Computed values

Q: What does r²SCAN give for a single O vacancy in the near-interface region of an amorphous Al2O3/(-201)-oriented β-Ga2O3 structure (0.8 Å into the β-Ga2O3 from interface 2, at a site bonded to 3 Ga) (remark: one site in one model; a metastable level in HSE06; includes a wider rearrangement of the stack; the same calculation in HSE06 missed its lab check)?
A: The ε(+2/+1) − E_VBM(β-Ga2O3) is 2.51 eV.